VCr3 (space group Immm) by r²SCAN => theoretical VBM–CBM gap 0.00 eV
FNSr (space group C2/m) by HSE06 => theoretical VBM–CBM gap 2.01 eV
Cl4FPa (space group I4/m) by r2SCAN+rVV10 => theoretical VBM–CBM gap 2.64 eV
AsPt4Si2Sr2 (space group I-4m2) by r²SCAN => theoretical VBM–CBM gap 0.00 eV
InAlP2S8 (space group P222) by HSE06 => theoretical VBM–CBM gap 3.61 eV
DyNa3Nd2Se6 (space group C2/m) by r2SCAN+rVV10 (remark: 4f levels left out) => theoretical VBM–CBM gap 2.10 eV
Cl8PbRb2Rh (space group P-1) by HSE06 => theoretical VBM–CBM gap 0.76 eV
Cr3Te8V (space group P-1) by HSE06 => theoretical VBM–CBM gap 0.00 eV
indium dibromide (InBr2) (space group Pnna) by HSE06 => theoretical VBM–CBM gap 2.80 eV
Cs3Ca2H7 (space group I4/mmm) by r²SCAN => theoretical VBM–CBM gap 3.47 eV
Cl5K3Mn (space group I4/mcm) by HSE06 => theoretical VBM–CBM gap 5.66 eV
Hf3Mo2Pd (space group Cmmm) by r²SCAN => theoretical VBM–CBM gap 0.00 eV
DyF7Sn (space group P2_1) by HSE06 (remark: 4f levels left out) => theoretical VBM–CBM gap 7.45 eV
BaMgBiH (space group P3m1) by HSE06 => theoretical VBM–CBM gap 2.00 eV
Ni2Pd3Pt3 (space group Pmmm) by HSE06 => theoretical VBM–CBM gap 0.00 eV
PRu2Sn (space group Pmmn) by HSE06 => theoretical VBM–CBM gap 0.00 eV
Am2CO5 (space group Cmcm) by r²SCAN => theoretical VBM–CBM gap 0.42 eV
V6FeSn (space group Pm-3) by r²SCAN => theoretical VBM–CBM gap 0.00 eV
Ra3Nb2S7 (space group I4/mmm) by HSE06 => theoretical VBM–CBM gap 0.00 eV
C4SbTi6 (space group Cmcm) by r²SCAN => theoretical VBM–CBM gap 0.00 eV
Cl8Fe7O18Sb10 (space group P-1) by HSE06 => theoretical VBM–CBM gap 2.39 eV
thallium(I) orthovanadate (Tl3VO4) (space group Imm2) by HSE06 => theoretical VBM–CBM gap 3.37 eV
AgC4Ca3O12 (space group C2) by HSE06 => theoretical VBM–CBM gap 0.00 eV
C18H15BrO3 (space group P-1) by r2SCAN+rVV10 => theoretical VBM–CBM gap 2.55 eV